Q: What does DFT-PBEsol give for CdAgBi (space group P63mc)?
A: The wavenumber of the lowest-lying optical phonon at the Brillouin zone centre (negative if imaginary) is 36.34 cm⁻¹.

Q: What does SevenNet-l3i5 (machine-learned potential) give for rhombohedral Zn3HgSeTe3 (space group R3m)?
A: The wavenumber of the lowest-lying optical phonon at the Brillouin zone centre (negative if imaginary) is 22.11 cm⁻¹.

Q: What does DFT-PBEsol give for trigonal Cd4Zn2SeTe5 (space group P3m1) (biaxial ε_∥ = +1.5%, (0001) plane)?
A: The wavenumber of the lowest-lying optical phonon at the Brillouin zone centre (negative if imaginary) is 20.64 cm⁻¹.

Q: What does DFT-PBEsol give for rhombohedral sodium gold aluminum fluoride (NaAu2AlF6) (space group R-3)?
A: The wavenumber of the lowest-lying optical phonon at the Brillouin zone centre (negative if imaginary) is -41.75 cm⁻¹.

Task: estimate the DFT-PBEsol result for orthorhombic Zr-Ta-Ir-Rh compound Zr6Ta3Ir2Rh (space group Cmmm) (biaxial ε_∥ = +0.75%, (100) plane).
Answer: wavenumber of the lowest-lying optical phonon at the Brillouin zone centre (negative if imaginary) 40.28 cm⁻¹

Q: What does DFT-r2SCAN give for FePt2Ni (space group P4/mmm) (+1% biaxial strain in the (001) plane, other dimensions held)?
A: The wavenumber of the lowest-lying optical phonon at the Brillouin zone centre (negative if imaginary) is 98.16 cm⁻¹.

Q: What does DFT-HSE06 give for MgPt6Zn (space group Fm-3m)?
A: The wavenumber of the lowest-lying optical phonon at the Brillouin zone centre (negative if imaginary) is 71.21 cm⁻¹.

Q: What does DFT-PBEsol give for cinnabar mercury telluride?
A: The wavenumber of the lowest-lying optical phonon at the Brillouin zone centre (negative if imaginary) is 21.98 cm⁻¹.

Q: What does DFT-r2SCAN give for rhombohedral W-Ga compound WGa2 (space group R-3m)?
A: The wavenumber of the lowest-lying optical phonon at the Brillouin zone centre (negative if imaginary) is 100.3 cm⁻¹.

Task: estimate the DFT-PBEsol result for rhombohedral indium scandium oxide (InScO3) (space group R32).
Answer: wavenumber of the lowest-lying optical phonon at the Brillouin zone centre (negative if imaginary) 155.5 cm⁻¹, mean clamped-ion dielectric constant 4.802, mean κ_lat (T = 300 K) 9.429 W m⁻¹ K⁻¹, lattice contribution to the thermal conductivity normal to the c axis at 300 K 9.539 W m⁻¹ K⁻¹, lattice thermal conductivity parallel to c (300 K) 9.210 W m⁻¹ K⁻¹ and orientation-averaged phonon thermal conductivity at 300 K for isotopically pure material 9.434 W m⁻¹ K⁻¹

Task: estimate the PET-OMAD-S (machine-learned potential) result for orthorhombic Nb-W-Mo compound NbW2Mo3 (space group Amm2).
Answer: wavenumber of the lowest-lying optical phonon at the Brillouin zone centre (negative if imaginary) 121.3 cm⁻¹

Q: What does DFT-PBEsol give for tetragonal ordered ZnS0.5Se0.5 (space group I-42d) (biaxial ε_∥ = -1%, (110) plane)?
A: The wavenumber of the lowest-lying optical phonon at the Brillouin zone centre (negative if imaginary) is 74.67 cm⁻¹.

Q: What does DFT-PBEsol give for orthorhombic Hf-Rh-Ni-Cu compound HfRhNiCu (space group Pmmm) (biaxial ε_∥ = +1.6%, (001) plane)?
A: The wavenumber of the lowest-lying optical phonon at the Brillouin zone centre (negative if imaginary) is 131.1 cm⁻¹.

Task: estimate the DFT (LDA) result for tetragonal lithium silver gallium sulfide (LiAgGa2S4) (space group I-42m) (biaxial ε_∥ = -1.2%, (001) plane).
Answer: wavenumber of the lowest-lying optical phonon at the Brillouin zone centre (negative if imaginary) 60.71 cm⁻¹

Task: estimate the DFT-PBEsol result for cubic Pd-Al compound PdAl2 (space group Fm-3m) (biaxially strained by +3.6% in the (001) plane, cell otherwise fixed).
Answer: wavenumber of the lowest-lying optical phonon at the Brillouin zone centre (negative if imaginary) 205.8 cm⁻¹

Task: estimate the MACE-MPA-0 (machine-learned potential) result for tetragonal Ta-Nb compound Ta5Nb (space group P4/mmm).
Answer: wavenumber of the lowest-lying optical phonon at the Brillouin zone centre (negative if imaginary) 51.36 cm⁻¹